Simulation summary

AgCdCuPbSe4 [I-4] by r2SCAN (remark: without LO-TO splitting) => highest zone-center phonon 192 cm-1
RuTi2 [I4/mmm] by LDA (remark: doubtful: it includes the strain energy of another functional's geometry) => formation energy -0.51 eV/atom
strontium scandium oxide SrSc2O4 [Cmcm] by PBEsol => formation energy -3.42 eV/atom
La3P2S [C2/m] by AM05 => density of states within about 0.4 eV of the Fermi level 0.313 states/eV per atom
Mg2Si2P3Sb [C2] by r2SCAN => lowest optical phonon at the zone centre (negative if imaginary) 99.16 cm⁻¹
KTe [Pbam], -2.4% biaxial strain in the (001) plane by r2SCAN => energy relative to the unstrained cell 4.637 meV/atom, mean in-plane stress, positive in tension -0.892 GPa
CTiV [P3m1], 3/3 superlattice by LDA (remark: doubtful: it includes the strain energy of another functional's geometry) => formation energy -0.56 eV/atom
CSi5 [C2/m] by PBEsol => density of states within about 0.4 eV of the Fermi level 0.090 states/eV per atom
Re-Al-Sn compound ReAlSn [P4/nmm] by r2SCAN-L => formation energy 0.03 eV/atom
cesium sodium titanium telluride Cs2Na2TiTe4 [C222] by HSE06 (remark: doubtful: it includes the strain energy of another functional's geometry) => formation energy -1.09 eV/atom
InAl2NP2 [Imm2] by PBEsol (remark: doubtful) => static dielectric constant 12.6
barium oxide BaO [P6_3/mmc], under an applied pressure of 4 GPa by GLLB-SC => calculated band gap 4.95 eV [experiment: BaO (Fm-3m) at ambient pressure: band gap = 4.2 eV (single crystal)]
barium thallium selenide BaTl2Se4 [Cccm] by HSE06 => formation energy -0.87 eV/atom
magnesium scandium tin oxide MgSc2SnO6 [R3], under an applied pressure of 12 GPa by DD-r2SCANH => calculated band gap 7.24 eV
Li-Hf-Rh-Sn compound LiHfRhSn [F-43m] by rSCAN => calculated band gap 1.44 eV
BeZn4S5 [I-4m2] by PBEsol0+SOC => calculated band gap 4.28 eV
Al4As3Bi [Amm2], on the lattice of Ga4As3Bi by r2SCAN (remark: without LO-TO splitting) => highest zone-center phonon 374 cm-1
GaAl2P3 [Cmc21] by PBEsol => lowest optical phonon at the zone centre (negative if imaginary) 79.05 cm⁻¹, mean lattice thermal conductivity at 300 K 36.56 W/(m K), mean lattice thermal conductivity at 300 K with a single isotope of each element 37.29 W/(m K)
Cu2MgSiO4 [C2/m] by HSE06 => lowest optical phonon at the zone centre (negative if imaginary) 114.2 cm⁻¹
Sc-Zn-Ag-Sn compound Sc4Zn3AgSn4 [Imm2] by r2SCAN => volume 20.1 Å³/atom
Au-Zn compound Au3Zn2 [I4/mmm] by PBEsol => density of states within about 0.2 eV of the Fermi level 0.251 states/eV per atom
Zr-Co-Fe-Ni compound Zr2Co2FeNi [C2/m] by MGGAC => magnetic moment 0.66 μB/atom
ordered In0.5Ga0.5As0.75Sb0.25 [P3m1], under an applied pressure of 1 GPa by GAM => volume 29.0 Å³/atom
SnSi4C5 [I-4m2] by r2SCAN => electron effective mass 0.29 m_e
AsLa2Te [R-3m] by PET-OMat-S (machine-learned potential) => elastic constant C44 46.23 GPa, Poisson's ratio (Hill average) 0.278, longitudinal speed of sound in a polycrystal 3.984 km/s, transverse speed of sound in a polycrystal 2.210 km/s, elastic Debye temperature 231.3 K
rhombohedral perovskite Cl3CsGe by r2SCAN => lowest optical phonon at the zone centre (negative if imaginary) 38.38 cm⁻¹
Cd4S6SeZn3 [R3m], (0001)-plane biaxial strain: +1%, cell clamped out of plane by r2SCAN => lowest optical phonon at the zone centre (negative if imaginary) 24.91 cm⁻¹
Nb-V-Ru compound Nb4VRu [P4/mmm] by SevenNet-0 (machine-learned potential) => volume 16.9 Å³/atom
zinc niobium fluoride ZnNbF6 [P312], (0001) plane strained biaxially by +0.8% by r2SCAN => strain normal to the (0001) plane -0.604 %
TiSiO4 [I41/amd] by PBEsol => shear modulus (Hill average) 106.8 GPa, Young's modulus (Hill average) 278.6 GPa, elastic constant C11 406.1 GPa, elastic constant C12 101.2 GPa, elastic constant C13 178.1 GPa, elastic constant C33 426.9 GPa
silver lithium copper bromide AgLiCu2Br4 [I222], at the lattice parameters of KLiCu2Br4 by r2SCAN => calculated smallest direct gap 1.844 eV
MgPb3Sn2S6 [P3m1] by PBEsol => shear modulus (Hill average) 32.50 GPa, Young's modulus (Hill average) 83.15 GPa, elastic constant C11 99.43 GPa, elastic constant C12 38.44 GPa, elastic constant C13 48.56 GPa, elastic constant C33 95.17 GPa